Crystal	System	Functional	Remark	Result
a free-standing (010) film of 10 cation layers cut from β (C2/m) Ga2O3	indexed on a 12.2 × 3.0 × 5.8 Å cell, with 3 HCl taken up on each face per 69 Å² cell	r²SCAN+rVV10	not checked against measurements; sensitive to the arrangement of H	mean bond length of Cl bound to 1 cation (at the face with the higher vacuum level) 2.19 Å; mean Bader charge of Cl bound to 1 cation (at the face with the higher vacuum level) -0.60 e; mean bond distance from O to its 2 nearest-neighbor cations at the surface where the vacuum level is higher 1.83 Å; average Bader charge of 2-fold cation-coordinated oxygen at the higher-vacuum-level surface -1.25 e; mean bond distance from O to its 3 nearest-neighbor cations at the surface where the vacuum level is higher 1.88 Å; average Bader charge of 3-fold cation-coordinated oxygen at the higher-vacuum-level surface -1.28 e
a free-standing (-101) film of 8 cation layers cut from monoclinic (P21/c) ZrO2	with 1 × (O replaced by 2 Cl) on each face per 35 Å² cell	r²SCAN+rVV10	not checked against measurements	mean cation–chlorine bond length for 1-fold coordinated surface chlorine 2.38 Å; average atoms-in-molecules (AIM) charge per surface Cl atom bonded to 1 cation -0.62 e; mean bond distance from surface Cl to its 2 nearest-neighbor cations 2.61 Å; average Bader charge of 2-fold coordinated surface Cl -0.67 e; mean bond distance from surface O to its 3 nearest-neighbor cations 2.10 Å; average Bader charge of 3-fold coordinated surface O -1.30 e
a free-standing (110) film of 8 cation layers cut from monoclinic (P21/c) HfO2	with 1 HCl taken up on each face per 38 Å² cell	r²SCAN+rVV10	not checked against measurements	mean cation–chlorine bond length for 1-fold coordinated surface chlorine 2.40 Å; average atoms-in-molecules (AIM) charge per surface Cl atom bonded to 1 cation -0.69 e; mean bond distance from surface O to its 3 nearest-neighbor cations 2.08 Å; average Bader charge of 3-fold coordinated surface O -1.29 e; mean cation–OH bond distance for 2-fold coordinated OH at the surface 2.15 Å; Bader group charge averaged over surface OH species with 2-fold cation coordination -0.68 e
vacuum-separated Hf0.5Zr0.5O2 (001) slab containing 6 cation layers and constructed from the monoclinic structure (space group P21/c)	interleaved Hf and Zr planes, top and bottom surfaces each with 1 HCl adsorbed per 27 Å² cell	r²SCAN+rVV10	not checked against measurements; sensitive to the arrangement of H	mean bond length of Cl bound to 1 cation (at the face with the lower vacuum level) 2.47 Å; mean Bader charge of Cl bound to 1 cation (at the face with the lower vacuum level) -0.70 e; mean cation–O bond length for 2-coordinate O on the lower-vacuum-level side 1.97 Å; mean net Bader charge of O with 2 nearest-neighbor cations at the face with the lower E_vac -1.25 e; mean cation–O bond length for 3-coordinate O on the lower-vacuum-level side 2.07 Å; mean net Bader charge of O with 3 nearest-neighbor cations at the face with the lower E_vac -1.29 e
freestanding (100) film of orthorhombic TiO2 (brookite, space group Pbca) with a thickness of 6 cation layers	indices w.r.t. 9.2×5.4×5.1 Å cell, O swapped for 2 Cl on both sides, 1× per side per 28 Å²	r²SCAN+rVV10	not checked against measurements	mean cation–chlorine bond length for 1-fold coordinated surface chlorine 2.23 Å; average atoms-in-molecules (AIM) charge per surface Cl atom bonded to 1 cation -0.52 e; mean bond distance from surface Cl to its 2 nearest-neighbor cations 2.40 Å; average Bader charge of 2-fold coordinated surface Cl -0.57 e; mean bond distance from surface O to its 2 nearest-neighbor cations 1.79 Å; average Bader charge of 2-fold coordinated surface O -0.97 e